DFT results

Formula & Space group & Case & Theory & Remark & E$_f$ [eV] \\
\hline
WAlN$_2$ & P3m1 & W$_{\mathrm{Al}}^{0}$ (site 1 of 2), 32 atoms per supercell, pure elements as reference & r2SCAN & doubtful & 2.72 \\
SnGe$_5$N$_8$ & I$\bar{4}$ & Sn$_{\mathrm{Ge}}^{0}$ (site 2 of 2), 28 atoms per supercell, pure elements as reference & LDA & doubtful: it includes the strain energy of another functional's geometry & 0.37 \\
W$_2$Mo$_2$SSe$_7$ & P3m1 & V$_{\mathrm{Mo}}^{0}$ (next to 6 Se), 36 atoms per supercell, pure elements as reference & r2SCAN+D3(BJ) & - & 5.70 \\
HfZr3STe7 & P3m1 & neutral Zr vacancy (site 2 of 3), 48-atom cell, from the pure elements & optPBE-vdW & doubtful: it includes the strain energy of another functional's geometry & 4.59 \\
BaYCu2Ge2 & P-3m1 & neutral Ba vacancy, 24-atom cell, from the pure elements & optB88-vdW & doubtful: it includes the strain energy of another functional's geometry & 3.64 \\
Pd4Cu3Sn2 & C2/m & neutral Sn-on-Cu antisite (next to 8 Pd and 4 Sn), 36-atom cell, from the pure elements & r2SCAN & - & 0.82 \\
Sn$_3$PtS$_5$Te$_3$ & Cm & V$_{\mathrm{S}}^{0}$ (site 5 of 5), 24 atoms per supercell, pure elements as reference & MACE-MPA-0 (machine-learned potential) & doubtful: it includes the strain energy of another functional's geometry & 0.72 \\
GaTaO$_4$ & Pnc2 & Ta$_{\mathrm{Ga}}^{0}$, 24 atoms per supercell, pure elements as reference & GAM & doubtful: it includes the strain energy of another functional's geometry & 1.03 \\
Au10Zn2Bi & P-1 & neutral Au vacancy (14-fold site), 26-atom cell, from the pure elements & PBEsol & - & 0.53 \\
V$_3$MnGa$_2$C$_2$ & P3m1 & H$_{\mathrm{i}}^{0}$, 32 atoms per supercell, pure elements as reference & MS0 & doubtful: it includes the strain energy of another functional's geometry & 0.56 \\
CaLa3Fe4O12 & Pm & neutral O vacancy (site 2 of 8), 40-atom cell, from the pure elements & r2SCAN & - & 3.52 \\
Co$_2$Ni$_2$Si$_3$Ge$_5$ & Cm & Ge$_{\mathrm{Si}}^{0}$ (site 2 of 3), 36 atoms per supercell, pure elements as reference & r2SCAN & - & 0.28 \\
PtNiCu$_6$ & C2/m & Pt$_{\mathrm{Cu}}^{0}$ (next to 8 Cu, 1 Ni and 3 Pt), 32 atoms per supercell, pure elements as reference & PBEsol & - & 0.08 \\
SnGe$_3$SeTe$_3$ & R3m & V$_{\mathrm{Ge}}^{0}$ (site 2 of 3), 32 atoms per supercell, pure elements as reference & LDA & doubtful: it includes the strain energy of another functional's geometry & 0.71 \\
NiAu$_2$Zn & P4/mmm & Ni$_{\mathrm{Au}}^{0}$, 32 atoms per supercell, pure elements as reference & r2SCAN & - & 0.33 \\
CaAu$_{10}$Ag$_2$ & P$\bar{1}$ & Ag$_{\mathrm{i}}^{0}$, 26 atoms per supercell, pure elements as reference & HSE06 & doubtful: it includes the strain energy of another functional's geometry & 0.67 \\